- amorphous SiO2 with a surface OH density of 4.1 nm⁻², band of the bend of OH bonded to Si (mixed with the motion of the slab's own bonds; the 3rd highest in wavenumber of 3 such; one mode per cell) at the reacting site before the step O-H* + SiMe3(NMe2) → O-SiMe2(NMe2)* + CH4, 1.5 nm² supercell: rev-vdW-DF2 (remark: not checked against measurements; one small patch, and a learned potential made the glass; less sure, as it couples to atoms that were held) infrared intensity per cell for polarization perpendicular to the surface 15 km/mol
- Si(100)-(2×1), with one H on each dimer atom, band of the C-N stretch of N bonded to C and Mo (mixed with the symmetric Mo-N stretch of N bonded to C and Mo; the highest in wavenumber of 3 such; one mode per cell) at the reacting site after the step Si-H* + Mo(NtBu)2(NMe2)2 → Si-Mo(NtBu)2(NMe2)* + HNMe2, 1.2 nm² cell: rev-vdW-DF2 (remark: not checked against measurements; the product may have lower forms) infrared intensity per cell for polarization perpendicular to the surface 17 km/mol